When Ti_1 on W(100) is calculated with transition-state theory on RPBE with r2SCAN+rVV10's prefactor (remark: the same calculation in r2SCAN+rVV10 missed its lab check on barriers), the rate per path of hopping in the second easiest direction (25 °C) is 5.5e-09 s⁻¹, the rate per path of hopping in the second easiest direction (100 °C) is 8.6e-05 s⁻¹, the rate per path of hopping in the second easiest direction (250 °C) is 5.2 s⁻¹ and the rate per path of hopping in the second easiest direction (400 °C) is 2300 s⁻¹.